DFT results

## V₂MnCo₉ (space group P4/mmm, No. 123)
PBEsol+DMFT results
long-time d-shell moment in the paramagnet (maximum over sites): 1.782 Bohr magnetons
maximum equal-time d-shell moment: 2.603 Bohr magnetons

## La₂PAs (112̄0) surface (space group R3̄m, No. 166), 4.3 Å thick film
GGA-PBEsol results
valence band maximum below the vacuum level: 3.50 eV

## Ni₅Si (space group Pmmn, No. 59)
GGA-PBEsol results
bulk modulus B_0: 239 GPa

## Sc2BiSbTe6 (space group Cm)
rev-vdW-DF2 results
CBM effective mass: 0.43 m0

## Ra₂PdO₃ (100) surface (space group Immm, No. 71), 7.9 Å thick film
MGGAC results
valence band maximum below the vacuum level: 1.84 eV

## Ac₂La₄O₈IBr (space group I4/mmm, No. 139)
SevenNet-l3i5 (machine-learned potential) results
enthalpy of formation: -3.27 eV atom⁻¹

## MnRhCl₆ (space group C2, No. 5)
MS-PBEl results
magnetic moment per atom: 0.50 μB per atom

## potassium sulfhydrate (space group Cmcm, No. 63), sulfur-site antimony (SbS), 1 out of 8
GGA-PBEsol results
energy of substitution: 3.13 eV

## Ru₉Ir (space group P6̄m2, No. 187)
GGA-PBEsol results
enthalpy of formation: -0.01 eV atom⁻¹

## Sr2Au3Ga6 (space group P31m), neutral Au interstitial, 33-atom cell
r²SCAN results
max. displacement of host atoms: 0.571 Å

## Nb₆WRh (space group I4/mmm, No. 139), neutral niobium vacancy (VNb) (8-fold site), 32-atom supercell
GGA-PBEsol results
density of electronic states g(E) within roughly 0.4 eV on either side of the Fermi level: 0.895 states/eV per atom

## CrNi₅ (space group P4/mmm, No. 123)
HSE results
density of electronic states g(E) within roughly 0.2 eV on either side of the Fermi level: 0.444 states/eV per atom
electron spin polarization in an energy window around E_F: -28.48 %
largest local spin magnetic moment μ_spin: 2.509 Bohr magnetons

## HgMgTe2 (space group R3m), (11-20) surface, 9.2 Å film
r²SCAN results
valence band maximum below the vacuum level: 5.61 eV

## ferroelectric lithium metaniobate, lithium-site zirconium (ZrLi), 1 out of 8
r2SCAN+D3(BJ)-ATM results
remark: doubtful: the moment doesn't fit the electron count, so bands are partly filled on this k-mesh
computed widest band gap in the vicinity of the Fermi level: 3.384 eV
computed ε(lowest unoccupied) − ε(highest occupied): 0.000 eV
expt.: undoped LiNbO3 (trigonal, R3c): band gap = 4.0 eV

## Ti₄MoC₄ (001) surface (space group I4/m, No. 87), 6.5 Å thick film
GGA-PBEsol results
density of electronic states g(E) within roughly 0.2 eV on either side of the Fermi level: 0.410 states/eV per atom

## orthorhombic germanium(II) selenide, germanium-site iron (FeGe), 1 out of 16
SevenNet-0 (machine-learned potential) results
remark: doubtful: it includes the strain energy of another functional's geometry
energy of substitution: 1.35 eV